{"formula": "Ga-site vacancy close to the interface of SiO₂ on the polar Al₀.₂₅Ga₀.₇₅N faces", "case": "in Al₀.₂₅Ga₀.₇₅N, 3.9 Å from interface 2 (Al₀.₂₅Ga₀.₇₅N (0001̄), N face, against SiO₂), 4 N neighbours", "xc": "hybrid DFT (HSE06)", "remark": "one site in one model; shallow levels aren't counted; the defect moves or rebonds away from this site; includes a wider rearrangement of the stack", "lowest-energy charge state with the Fermi level at the Al₀.₂₅Ga₀.₇₅N valence band edge [e]": 4, "q (EF at Al₀.₂₅Ga₀.₇₅N CBM) [e]": -3}